Simulation summary

Crystal; Space group; System; Method; Result
monoclinic ordered Zr0.75Ti0.25Te2; C2/m; neutral missing tellurium atom (VTe) (site 3 of 4), calculated in a cell of 24 atoms; HSE03; mean density of states in a window of roughly ±0.4 eV centred on E_F 0.289 states/eV per atom
cubic TiMn2Sb; Fm-3m; antimony-site bismuth (BiSb), 1-in-8 replacement; DFT-PBEsol; "mean density of states in a window of roughly ±0.4 eV centred on E_F 0.822 states/eV per atom; spin polarisation of the electronic states near the Fermi level -49.15 %; total magnetic moment per cell 7.446 μB; largest on-site spin moment 0.627 μB"